Task: estimate the r²SCAN+rVV10 result for fcc Al(110) grown on tetragonal InGaP2(112) [zincblende (110)].
Answer: shortest interfacial contact distance 2.36 Å and interface dipole Δ -0.602 eV

Q: What does r²SCAN+rVV10 with HSE06 band edges give for the tetragonal ZrO2(100)/monoclinic ZrS3(001) heterointerface, fit 2?
A: The Ev(ZrO2) - Ev(ZrS3) is -0.0163 eV and the Ec(ZrO2) - Ec(ZrS3) is 3.71 eV.